BaLaAl2O6 in Fm-3m was studied in PBEsol, where its ν_VRH equals 0.306, its polycrystalline P-wave velocity equals 6.669 km/s, its vt (polycrystal) equals 3.524 km/s and its θD from elastic constants equals 523.8 K. antiperovskite La3InO was studied in HSE06, where its ν_VRH equals 0.249, its polycrystalline P-wave velocity equals 4.285 km/s, its vt (polycrystal) equals 2.477 km/s and its θD from elastic constants equals 275.7 K.